{"compound": "Hf0.5Zr0.5O2:Ce (Pca2₁, Ce on 6.25% of cation sites)", "system": "(001) growth plane, +2% biaxial strain, disorder represented by a single quasi-random Hf15Zr15Ce2O64 supercell", "method": "LDA", "remark": "not checked against measurements", "a [Å]": 5.319, "b-axis lattice parameter [Å]": 5.125, "c-axis lattice constant [Å]": 4.975}
{"compound": "nitrided 4H-SiC/SiO2 stack with (0001) and (000-1) interfaces", "system": "Si atom (bonded to 1 H at 1.75 Å and 3 C at 1.82 to 1.86 Å; bonded to the added H; 6.0 Å into the 4H-SiC from the interface at the Si face (0001) of 4H-SiC) at interstitial H (charge +1; 4.5 Å into the 4H-SiC from the interface at the Si face (0001) of 4H-SiC) in a stack", "method": "PBEsol ΔSCF on HSE06 geometries", "remark": "atoms' shifts narrowly missed their lab check; one small model of the interface; the frozen core made Si's shifts 12% too large in test molecules", "ΔEB(Si 2p) relative to the mean EB inside the 4H-SiC without the defect [eV]": 1.04, "initial-state (IS) core-level shift ΔEIS of Si 2p, with the mean binding energy inside defect-free 4H-SiC taken as zero [eV]": 1.13, "screening term in ΔEB(Si 2p), with the mean line inside the defect-free 4H-SiC taken as zero [eV]": -0.09}
{"compound": "SnO2:Sb (P42/mnm, 3.12% of Sn sites, [Sb] = 8.6×10²⁰ cm⁻³)", "system": "non-SOC calculation, ordered array of neutral impurities, host at its undoped r2SCAN lattice constants", "method": "TASK on r2SCAN geometries", "remark": "the same calculation in HSE06 missed its lab check", "theoretical change in Eg with doping (host-like valence edge to host-like conduction edge) [eV]": -0.140}
{"compound": "alpha-quartz GeO2", "space_group": "P3121", "system": "As on Ge's site", "method": "DD-RSH-CAM", "As–O nearest-neighbour bond length for charge +1 [Å]": 1.65, "Δr(As) from the lattice site, q = +1 [Å]": 0.05, "As–O nearest-neighbour bond length for charge -1 [Å]": 1.74, "Δr(As) from the lattice site, q = -1 [Å]": 0.24}
{"compound": "hydroxylated (110) face of rutile SnO2 with 4.7 terminal OH and 4.7 bridging OH per nm²", "system": "reaction O-H* + GaMe3 → O-GaMe2* + CH4 (first ligand exchange), surface cell area 1.29 nm²", "method": "transition-state theory on RPBE//r2SCAN+rVV10", "remark": "r2SCAN+rVV10 missed its lab check on barriers; a higher saddle may lie on the way; sensitive to the slab's thickness", "log₁₀ of the rate of crossing the barrier from the gas, per free site, in s⁻¹, at p = 1 Torr and T = 100 °C": -11.6, "log₁₀ of the rate of crossing the barrier from the gas, per free site, in s⁻¹, at p = 1 Torr and T = 200 °C": -9.2, "log₁₀ of the rate of crossing the barrier from the gas, per free site, in s⁻¹, at p = 1 Torr and T = 300 °C": -7.6, "log₁₀ of the rate of crossing the barrier from the gas, per free site, in s⁻¹, at p = 1 Torr and T = 400 °C": -6.5}
{"compound": "amorphous SiO2 terminated with free OH groups at 1.4 per nm²", "system": "etch step (*O)2SiF2 + HF(g) + HF(g) → (*O)SiF3 + *OH + HF(g) (HF breaking the Si-O back bond, with a second HF as the proton's relay; once the site has reacted with 1 HF), 1.45 nm² slab cell, reaction at the Si with starting bonds of 1.58 and 1.58 Å to F and 1.59 and 1.60 Å to O, of which the 1.60 Å one is cleaved", "method": "r2SCAN+rVV10", "remark": "one patch of a glass that a learned potential made; one site of one small amorphous model; the surface is metastable, as it has a lower form", "highest occupied level of the slab relative to the vacuum level before reaction [eV]": -8.13, "lowest unoccupied orbital energy of the initial slab on the absolute vacuum scale [eV]": -2.26, "outward dipole moment of the cell at the TS relative to the unreacted surface [e Å]": 0.04}
{"compound": "amorphous Si3N4 with 4.3 NH2 and 4.3 NH per nm²", "system": "reaction [CH3O3S]* + MoCl5 → Cl* + [CH3O3S]MoCl4 at a full inhibitor layer of methanesulfonic acid (bound by MeSO3H + NH2* → CH3SO3* + NH3; 3.4 per nm²), 1.16 nm² cell, gas at 10 Pa", "method": "transition-state theory on r2SCAN+rVV10", "remark": "not checked against measurements; its edge-sharing tetrahedra may be unusually reactive; one patch of a glass that a learned potential made; the slab has a lower form; with estimated vibrations", "log10 of the net turnover frequency in s⁻¹ at 250 °C, neglecting competing reactions": -16.5, "log10 of the net turnover frequency in s⁻¹ at 400 °C, neglecting competing reactions": -13.3, "log10 of the net turnover frequency in s⁻¹ at 550 °C, neglecting competing reactions": -11.2}
{"compound": "reaction Al(N(CH3)2)2(EtCp)* → Al(N(CH3)2)(EtCp)* + N(CH3)2* on Al/Ni-terminated NiAl(110)", "method": "harmonic transition-state theory on optB88-vdW//rev-vdW-DF2", "remark": "the same calculation in rev-vdW-DF2 missed its lab check on barriers", "decadic logarithm of the forward rate coefficient in s⁻¹ at 200 °C": 6.6, "decadic logarithm of the forward rate coefficient in s⁻¹ at 300 °C": 7.8, "decadic logarithm of the forward rate coefficient in s⁻¹ at 400 °C": 8.6, "lg(k_rev/s⁻¹) at 300 °C, site-normalised, unit coverages": 7.9, "log10 of the reaction probability per gas-surface collision at 300 °C": 0.0}
{"compound": "titanium substituted for nickel at the (110) twin boundary in MnP-structured NiSi", "system": "areal solute density 1.47 atoms/nm²", "method": "r2SCAN", "remark": "not checked against measurements", "segregation energy at the most favourable site relative to the corresponding bulk NiSi site, negative if bound [eV]": -0.71}
{"compound": "zinc-blende GaP", "space_group": "F-43m", "system": "Li migration by the interstitial mechanism, path: the lowest for long-range travel, charge +1", "method": "PBEsol", "remark": "not checked against measurements", "E_mig [eV]": 0.61, "migration volume ΔVm = ∂Em/∂P [Å³]": 2.1, "biaxial strain sensitivity of the activation energy for migration, (001) plane, tension positive [meV/%]": -12, "(∂Em/∂ε)_min over orientations, uniaxial stress along [110], tension positive [meV/%]": -16, "maximum strain derivative of the migration barrier over orientations, uniaxial stress along [110] (tensile strain positive) [meV/%]": 4}
{"compound": "Pca2_1 Hf0.5Zr0.5O2:(La,Y) with 6.25% La and 6.25% Y on the cation sublattice and 3.12% charge-compensating V_O on the O sublattice", "system": "zero external stress, single Hf14Zr14La2Y2O62 SQS cell, concerted ferroelectric switching via tetragonal geometry", "method": "HSE06 on r2SCAN+rVV10 geometries", "remark": "not checked against measurements; the tetragonal structure is distorted; the reversed state isn't stable", "energy barrier to attain the tetragonal phase [meV per formula unit]": 29.3}
{"compound": "rs-GaN with 16.7 cation% Mg and 8.33 cation% Nb", "system": "cell and ions relaxed to zero stress, single Ga36Mg8Nb4N48 SQS cell", "method": "PBEsol", "remark": "not checked against measurements", "a [Å]": 4.268}
{"compound": "Cu(111) (clean surface)", "system": "reaction Ru(dmbd)(CO)3 → Ru(dmbd)(CO)2* + CO* (Ru(dmbd)(CO)3 = tricarbonyl(2,3-dimethylbutadiene)ruthenium) at a full inhibitor layer of acetylacetone (enol) (bound by Hacac → C5H7O2* + ½ H2; 2.7 per nm²), 1.48 nm² surface unit cell", "method": "r2SCAN+rVV10", "remark": "the inhibitors move aside, over an unknown barrier", "transition-state Bader charge of the reacting Cu atom [e]": 0.08, "transition-state Bader charge of the reacting Ru atom [e]": 0.67, "transition-state Bader charge of the reacting C atom [e]": 0.66}
{"compound": "CaCu5-type LaCu5", "space_group": "P6/mmm", "system": "averaged over orientations, single crystal with fully diffuse surfaces", "method": "RPBE + a Boltzmann size-effect model", "remark": "not checked against measurements; its bulk resistivity comes from a calculation that missed its lab check", "line resistivity at 295 K (5 nm CD, aspect ratio 1) [μΩ·cm]": 53.5, "line resistivity at 295 K (10 nm CD, aspect ratio 1) [μΩ·cm]": 40.5, "line resistivity at 295 K (20 nm CD, aspect ratio 1) [μΩ·cm]": 34.0, "line resistivity at 295 K (50 nm CD, aspect ratio 1) [μΩ·cm]": 30.3}
{"compound": "diamond cubic silicon", "space_group": "Fd-3m, No. 227", "system": "substitutional cobalt atom (Co(Si)), charge state q = 0, spin S = 1/2, defect density 1×10²⁰ cm⁻³", "method": "PBEsol (partly with r2SCAN force constants) + T-matrix and Boltzmann transport", "remark": "the same calculation in r2SCAN missed its lab check; leaves out scattering by the defect's spin or reorientation; rough, as its electronic state depends on the k-points", "mean defect-induced phonon scattering rate at 1 THz [ns⁻¹]": 8.2, "mean defect-induced phonon scattering rate at 1.5 THz [ns⁻¹]": 310, "mean defect-induced phonon scattering rate at 2 THz [ns⁻¹]": 250, "mean defect-induced phonon scattering rate at 3 THz [ns⁻¹]": 150, "mean defect-induced phonon scattering rate at 4 THz [ns⁻¹]": 110, "mean defect-induced phonon scattering rate at 6 THz [ns⁻¹]": 100}
{"compound": "CCHC(O)CHC* → CCHCO* + CHC* on Rh(211)", "method": "rev-vdW-DF2", "remark": "this method missed its lab check", "activation energy from the adsorbed reactant [eV]": 0.53}
{"compound": "gaseous SbHMe2", "system": "name: hydridodimethylantimony", "method": "binary-encounter-Bethe (BEB) theory on Hartree-Fock orbitals with an ωB97M-V threshold", "remark": "not checked against measurements", "total electron-impact ionization cross section Q_ion(10 eV) [Å²]": 0.357, "total electron-impact ionization cross section Q_ion(12 eV) [Å²]": 1.01, "total electron-impact ionization cross section Q_ion(15 eV) [Å²]": 2.36, "total electron-impact ionization cross section Q_ion(20 eV) [Å²]": 5.03, "total electron-impact ionization cross section Q_ion(30 eV) [Å²]": 8.52, "total electron-impact ionization cross section Q_ion(50 eV) [Å²]": 10.9}
{"compound": "amorphous In-Ga-Zn-O (In:Ga:Zn = 2:1:1)", "system": "In atom (bonded to 6 O at 2.13 to 2.47 Å), quenched, defect-free, sample ID 7", "method": "r2SCAN", "remark": "such values missed their lab check, which had only other elements; a learned potential made the glass", "¹¹⁵In C_Q [MHz]": -177, "η (EFG)": 0.27}
{"compound": "[In(NO3)(OH)(H2O)4]⁺ cation in water", "system": "octahedral, singlet, ligand bound by 1 O; ligand, in any protonation state: nitrate", "method": "B3LYP-D4/C-PCM with 12 explicit outer waters", "average distance between In and the ligand's coordinating O [Å]": 2.252, "average In–O distance to the hydroxo ligands [Å]": 2.100, "mean bond length ⟨In–Ow⟩ [Å]": 2.216, "count of donated hydrogen bonds to outer-sphere water": 8, "number of hydrogen bonds accepted from outer-sphere water molecules": 5}
{"compound": "amorphous In-Ga-Zn oxide (In:Ga:Zn = 5:1:6)", "system": "O atom (bonded to 1 In, 1 Ga and 1 Zn; 2.95 Å from the defect) at an O vacancy (charge +2; the missing O was bonded to 2 In and 2 Zn; nearest metals In at 2.5 Å, Zn at 2.6 Å, Zn at 2.6 Å, Zn at 2.6 Å and In at 2.7 Å)", "method": "HSE06 on r2SCAN geometries", "remark": "such values missed their lab check; a learned potential made the glass", "¹⁷O quadrupole coupling constant (C_Q) [MHz]": 5.19}
{"compound": "HF on fluorinated bixbyite Y2O3(111) (3.1 bridging F/nm²)", "system": "coverage 0.52 per nm², reacted: split into F (on Y) and H (on O), 1 F-H bond opened", "method": "r2SCAN+rVV10", "remark": "not checked against measurements; other products may be lower", "reactive chemisorption energy, gas-phase reference (negative = exothermic) [eV]": -2.40}
{"compound": "the aqueous reaction H2O2 + Zn(OH)(OIn(OH)2(H2O))(H2O)2 → In(OH)2(OOH)(H2O) + Zn(OH)2(H2O)2", "system": "undissociated molecules at 1 mol/L in pure water, no explicit solvent", "method": "r2SCAN-D4/SMD//B3LYP-D4", "remark": "checked against only a few measurements", "Gibbs free energy of reaction at 25 °C [kJ mol⁻¹]": 73.7}
{"compound": "the aqueous equilibrium C3H8NO2⁺ ⇌ C3H7NO2 + H⁺", "system": "ligand, in any protonation state: β-alaninate", "method": "PBE0-D3(BJ)/SMD//B3LYP-D4 with no outer waters and a literature proton hydration energy", "remark": "the same calculation in ωB97M-V/SMD missed its lab check; the method's mean absolute error on like measurements is 3.8 log units", "acid dissociation exponent at 25 °C": 5.4}
{"compound": "gas-phase dissociation Bi(OMe)2⁻ → Bi(OMe) + OCH3⁻", "method": "ωB97M-V//ωB97X-D3(BJ)", "remark": "not checked against measurements", "dissociation energy D_0 [eV]": 2.27}